Computed values

rVV10 run on ScSbSe3 [P2_1/m, monoclinic], uniaxial strain ∥ [100]: +2%, transverse dimensions constant finished: strain-induced change in total energy = 2.579 meV/atom, uniaxial stress (tension positive) = 1.496 GPa
DFT-PBEsol run on Pb2CdSnTe4 [P4mm, tetragonal], -0.8% (110) biaxial strain finished: lowest ω_opt(Γ) (< 0 if imaginary) = -29.04 1/cm
DFT-PBEsol run on Pd5Si [R32, rhombohedral] finished: average volume per atom = 14.1 Å^3/atom
DFT-PBEsol run on rubidium hydrosulfide [Cmcm, orthorhombic], +2% (001) biaxial strain finished: ε_s = 6.7
RS-DDH run on MoTe2 [P-6m2], +1% biaxial strain in the (0001) plane finished: calculated VBM–CBM gap = 1.31 eV; vs measured: unstrained MoTe2 (phase not stated): band gap 1.0 eV (bulk)
optB88-vdW run on Zn3Al [C2/m], +1% biaxial strain in the (010) plane (remark: doubtful: the k-mesh, or the interpolation on it, may be too coarse) finished: average volume per atom = 15.4 Å^3/atom
DFT (r2SCAN) run on InScMo2O8 [P-3m1, trigonal] finished: lowest ω_opt(Γ) (< 0 if imaginary) = 26.23 1/cm, one-third of the trace of the high-frequency dielectric tensor = 3.624, static refractive index n(0) averaged over directions = 1.904
DFT (r2SCAN) run on Zr4Ni4AlGaSb2 [I-4, tetragonal] finished: calculated VBM–CBM gap = 0.74 eV
SCAN0 run on LiNbO3-type magnesium titanate [R3c, rhombohedral] finished: calculated VBM–CBM gap = 6.19 eV; vs measured: MgTiO3 (R-3): band gap 3.7 eV (298 K)
DFT (LDA) run on W4Nb3 [R3m] finished: near-Fermi-level density of states (DOS, window half-width ≈ 0.2 eV) = 0.474 states/eV per atom
MACE-MPA-0 (machine-learned potential) run on HfIr2Si2 [I4/mmm, tetragonal] finished: E_form = -0.87 eV/atom
WC run on NiAlO3 [R-3, rhombohedral] finished: net magnetic moment μ = 0.20 Bohr magnetons per atom